PBE run on TiN/HfO2 (2.1 nm)/SiO2 (0.7 nm) stack with 2 Al in the cap plane, 3 vacancies in the oxygen plane and 4 vacancies in the contact plane finished: threshold voltage Vth = 0.548 V, decimal logarithm of the gate-oxide leakage current density = -6.68 A/cm², 2D carrier density in the channel = 2.00 10¹²/cm², effective work function = 4.76 eV, ideal work of separation = 7.15 J/m2
r2SCAN run on TiC/HfO2 (2.1 nm)/SiO2 (0.5 nm) gate stack with 3 vacancies in the oxygen plane, 4 vacancies in the contact plane and 2 N plus 1 O in the second plane finished: threshold voltage Vth = -0.138 V, decimal logarithm of the gate-oxide leakage current density = -2.15 A/cm², effective work function = 4.06 eV